xenotime-type scandium arsenate by DFT (PBEsol) -> ⟨ε∞⟩ 4.241, mean long-wavelength refractive index 2.059, double refraction (ne − no) 0.179
KCl (space group Pm-3m) by DFT (PBE) -> ⟨ε∞⟩ 2.550, mean long-wavelength refractive index 1.597, double refraction (ne − no) 0.000; vs experimental value: KCl (Fm-3m): refractive index = 1.49 (at 1064 nm); KCl (NaCl type, Fm-3m): electronic permittivity = 2.13
Ga2LuAlO6 (space group R3) by DFT (PBEsol) -> ⟨ε∞⟩ 4.117, mean long-wavelength refractive index 2.029, double refraction (ne − no) -0.027
trigonal CsKPtC₂ (space group No. 156) by DFT (PBE) (remark: doubtful) -> ⟨ε∞⟩ 6.745